| Formula | Symmetry | Case | Theory | E_strain [meV per atom] | Mean in-plane stress σ∥ (positive = tensile) [GPa] |
|---|---|---|---|---|---|
| orthorhombic indium tungsten nitride InWN3 | Pmc2_1 | (001)-plane biaxial strain: +1% | PET-OMAD-S (machine-learned potential) | 1.990 | 2.510 |